Calculated properties

Ge dangling bond (backed by three O) with added OH near the interface of nitrided GeO2 on Ge(001), depth in a-GeO2 = 5.1 Å, relative to interface 1; hybrid DFT (HSE06) (remark: one site in one model; the defect moves or rebonds away from this site; the site was built around H, so may be tight; a lower structure may be missing; not checked against measurements); passivation reaction energy (negative if exothermic) exchanging atoms with O2 molecules and H2 molecules at a Fermi level at mid-gap of Ge -4.00 eV; passivation energy with H2O, releasing 1/2 H2 (negative if exothermic, Fermi level at Ge midgap) -1.39 eV
bare α-Al2O3(0001), ordered monolayer of the phosphonic acid C7H9O3P (R-PO(OH)2 → RPO3H* + H*, R = benzyl, H* on a surface anion), 2.56 molecules per nm², 1 per cell; rev-vdW-DF2 (remark: protons moved, so the layer isn't quite the equation's product; includes a rearrangement of the surface); avg. no. of bonds to substrate 3 per molecule; average O–Al bond length (molecule–surface) 1.82 Å
rutile SnO2, Ni_Sn, ground-state structure at each charge state q; DD-r²SCAN (remark: the spin is unsure; not checked against measurements); relaxation volume at charge -1, Fermi level at the top of the valence band -4.4 Å³; relaxation volume ΔV_rel of the -1 charge state, Fermi energy at the conduction band edge -13.0 Å³
In-Zn-O in the amorphous phase (In:Zn at. ratio 2:1), O atom (neighbours In at 2.09 Å (which has 5 O), In at 2.17 Å (5 O), In at 2.19 Å (6 O), In at 2.35 Å (6 O)), defect-free quenched configuration #7; HSE06 ΔSCF on r²SCAN geometries (remark: not checked against measurements; a learned potential made the glass); O 1s chemical shift in binding energy, referenced to the average of all O sites in the defect-free film 0.46 eV
amorphous In-Ga oxide (In:Ga = 1:2), In atom (bonded to 6 O; 3.31 Å from the defect) at interstitial H (charge -1; as H on metal; nearest metals Ga at 1.7 Å, In at 1.9 Å, Ga at 3.0 Å, Ga at 3.3 Å and In at 3.3 Å); LAK on r²SCAN geometries (remark: such values missed their lab check, which had only other elements; a learned potential made the glass; usually not the lowest form at this charge); ¹¹⁵In quadrupolar coupling constant C_Q -298 MHz
reaction IrCp(CO)* → Ir(CO)* + (Cp)* on Ir(100); r²SCAN+rVV10//rev-vdW-DF2 (remark: the same calculation in rev-vdW-DF2 missed its lab check; an adsorbate's ring lies on the surface, and has nearly left its metal); intrinsic activation energy of the surface step, from the adsorbed reactant 0.98 eV
bilayer of BiTeI (I-Bi-Te from the bottom) on BiTeI (Te-Bi-I from the bottom) in AbC CbA stacking, site order: bottom to top, uppercase = anion; optB86b-vdW (remark: not checked against measurements; sensitive to the choice of valence shells); E − E(AbC AcB) 82.30 meV per unit cell; interlayer distance between facing atomic planes 3.978 Å
a Ga dangling bond (backed by three N) with added Cl near the interface of SiO2 on the polar faces of Al0.25Ga0.75N, 0.6 Å into the Al0.25Ga0.75N from interface 1, the metal face, (0001), of Al0.25Ga0.75N against SiO2; DFT (r2SCAN) (remark: one site in one model; the site was built around H, so may be tight; a lower structure may be missing; the passivant doesn't stay bonded at the defect; the defect moves or rebonds away from this site; not checked against measurements); passivation energy referenced to molecular Cl2 (negative = exothermic, EF at mid-gap of Al0.25Ga0.75N) -1.61 eV; ΔEr of passivation by HCl releasing 1/2 H2 (ΔEr < 0 exothermic), EF = midgap of Al0.25Ga0.75N -0.64 eV
monoclinic HfO2, W_Hf–Si_Hf, charge +1, spin 1/2, about C1 symmetry, nucleus: O with 1 W at 1.99 Å and 2 Hf at 2.10 to 2.14 Å, 1.99 Å from the atom with the most spin; DD-PBE0 on HSE06 geometries; isotropic ¹⁷O HFCC 1.89 MHz; ¹⁷O anisotropic HFCC A_aniso (A∥ = A_iso + 2A_aniso) -5.92 MHz; ¹⁷O nuclear quadrupole coupling e²Qq/h -2.68 MHz; Voronoi spin population of the atom 0.043 electrons
tetragonal BaTiO3 in P4mm, Gd on Ba's site, with the pure elements as reservoirs; r²SCAN with HSE06 band edges (remark: the perfect host is probably unstable at 0 K; the guest's 4f shell is frozen; not checked against measurements); formation energy ΔEf with the Fermi level at the center of the bandgap -2.01 eV; ground-state defect charge for EF − EV = Eg/2 1 e
bare diamond(100), with symmetric dimers (2×1), Cl atom (in Cl3Si; bonded to Si; one of 3 alike) of reacted SiCl4 (split into Cl3Si (on C) and Cl (on C)), coverage 0.99 per nm²; PBEsol ΔSCF on r²SCAN+rVV10 geometries (remark: its lab check passed, but had no case like this; other products may be lower); Cl 2p3/2 core-level binding energy (CLBE, from the surface's pre-adsorption vacuum level, aligned to one measured peak) 205.25 eV
amorphous InGaZnO_x (In/Ga/Zn molar ratio 1/4/1), O atom (bonded to 3 Ga; 3.66 Å from the defect) at interstitial H (charge +1; as a hydroxyl; nearest metals Ga at 2.4 Å, Ga at 2.4 Å, Ga at 2.8 Å, Zn at 2.9 Å and Ga at 3.0 Å); HSE06 on r²SCAN geometries (remark: such values missed their lab check; a learned potential made the glass); oxygen-17 quadrupolar coupling C_Q 5.27 MHz
amorphous InGaZnO_x (In/Ga/Zn molar ratio 1/3/2), O atom (bonded to 2 Ga and 1 Zn; 3.24 Å from the defect) at interstitial H (charge +1; as a hydroxyl; nearest metals Zn at 2.2 Å, Zn at 2.4 Å, In at 2.6 Å, Zn at 2.6 Å and Ga at 2.9 Å); DFT (r2SCAN) (remark: not checked against measurements; a learned potential made the glass; without the cell's charged background, about 0.2 eV higher per unit of positive charge; with the core hole its sign may differ); O 1s BE shift (initial state only) vs. mean O BE of the defect-free film 0.36 eV; initial-state O 1s core-level binding energy shift relative to the same atom in the defect-free structure 0.08 eV
reaction CO* → C* + O* on Ru/Si-terminated CsCl-type RuSi(110) precovered with 6.2 CO per nm², simulation cell of 0.97 nm² in the surface plane; r²SCAN+rVV10//rev-vdW-DF2 (remark: the same calculation in rev-vdW-DF2 missed its lab check on clean surfaces' barriers; the surface itself rearranges); intrinsic activation energy of the surface step, from the adsorbed reactant 2.31 eV; reverse reaction barrier with respect to separately adsorbed products 2.16 eV; apparent activation barrier, referenced to the gas-phase reactant 0.76 eV; change in apparent activation energy relative to the clean surface, both measured from the gas phase -0.23 eV
substitutional chromium at the Hf site in the 180° polarization domain wall lying on (010) in Pca2_1 Hf0.5Zr0.5O2, tetragonal distortion in antiphase across a Pbca-like boundary, polar layers not offset, cation planes alternating along the c axis, net charge -1, defect at nonpolar parent coordinates (0, 0, 0), 53 Å² of boundary per defect; r²SCAN on r²SCAN+rVV10 geometries (remark: not checked against measurements; uncorrected for its images' field, which can attract the wall); defect–wall interaction energy, with attraction counted as positive 0.013 eV; energy difference between the two domains (absolute value) 0.000 eV
H-containing C_Si complex near the SiO2/4H-SiC(11-20) interface, 2.3 Å into the 4H-SiC from interface 1; DFT (r2SCAN) (remark: one site in one model; shallow levels aren't counted; its depth differs with its charge); most stable defect charge state at the valence-band edge of 4H-SiC 1 e; stable charge state at the CBM of 4H-SiC -1 e
interstitial H in amorphous In-W oxide (In:W = 5:1), 165-atom sample no. 1; hybrid DFT (HSE06) (remark: a learned potential made the glass; the activation energy is too high, to judge by measurements on In-Ga-Zn oxides); long-range migration enthalpy Em from the ground-state site, q = +1 1.38 eV
zinc blende InP, H_i–Si_In, charge +1, spin 1/2, about C3v symmetry, nucleus: In with 4 P at 2.55 to 2.56 Å, 6.23 Å from the atom with the most spin, mean of 3 alike; DD-PBE0 on HSE06 geometries (remark: this charge is never the stable one; the isotropic part lacks core polarization); Fermi contact hyperfine parameter a of ¹¹⁵In 31.4 MHz; axial component of the ¹¹⁵In hyperfine tensor, (A∥ − a_iso)/2 2.06 MHz
bare β-Si3N4(10-10), surface N atom (bonded to 4 Si; 1.9 Å below the adsorbate-free surface's top heavy atom; one of 3 alike) beside intact adsorbed SiMe3(NMe2), coverage 0.76 per nm²; r²SCAN on r²SCAN+rVV10 geometries (remark: a bond of the surface opens); net Bader charge of the nitrogen atom in the ground state -2.29 e; atoms-in-molecules (AIM) charge on N with the core vacancy present and its charge counted -1.75 e; peak-to-peak variation of the initial-state nitrogen 1s shift among like atoms 0.08 eV
monoclinic Hf0.5Zr0.5O2, space group P21/c, doped with terbium (6.25% of cation sites) and containing 1.56% compensating oxygen vacancies, 0 GPa, Hf15Zr15Tb2O63 quasirandom supercell, single configuration; DFT-LDA (remark: not checked against measurements); shortest axis of the pseudocubic unit cell 5.105 Å; intermediate pseudocubic lattice parameter 5.167 Å; max(apc, bpc, cpc) 5.259 Å
4H-SiC, Va_C–Sc_Si, 4H polytype, charge -2, spin 1/2, on the hexagonal site of C and the quasi-cubic site of Si, about Cs symmetry, nucleus: C with 4 Si at 1.88 to 1.95 Å, 3.4 Å from the atom with the most spin, mean of 2 alike; PBEsol on HSE06 geometries; ¹³C Fermi contact term a 53.1 MHz; dipolar ¹³C hyperfine coupling constant T (A∥ = a_iso + 2T) 5.68 MHz; Voronoi spin population of the atom 0.070 electrons
cubic BAs in F-43m, Cl on As's site, charge +2, no free-carrier scattering, 1e20 defects/cm³; HSE06 (partly with r²SCAN force constants) + T-matrix and Boltzmann transport (remark: the same calculation in r2SCAN missed its lab check on dopants that give free carriers; from a small supercell, whose images affect the defect strongly; rough, as an atom is too loosely held to be harmonic); κ_lat(200 K) 115 W m⁻¹ K⁻¹; κ_lat(400 K) 89.3 W m⁻¹ K⁻¹; κ_lat(600 K) 77.1 W m⁻¹ K⁻¹
fluorinated monoclinic ZrO2(-111), with 18.0 F per nm², reaction Zr(C2H5)* + 3 F* → Zr vacancy + ZrF3(C2H5)(g) at a top Zr atom (originally bonded to 6 F; already out on the surface, 6.4 Å from its lattice site), in a rebuilt form of the surface, 1.33 nm² cell; ωB97M-V//r²SCAN+rVV10 (remark: not checked against measurements; includes a rearrangement of the surface; the surface has many rebuilt forms, and lower ones may exist; the surface is metastable, as it has a lower form); desorption energy of the volatile etch product 2.68 eV
A-La2O3, Zr_La–F_O, charge -1, spin 1/2, on the O site with 6 La at a mean 2.73 Å, about C1 symmetry, nucleus: Zr with 5 O at 2.05 to 2.20 Å, part of the defect, 4.22 Å from the atom with the most spin; DD-PBE0 on HSE06 geometries (remark: the cell is far too small for this state); ⁹¹Zr quadrupole coupling constant CQ -70.8 MHz; Voronoi spin population of the atom 0.001 electrons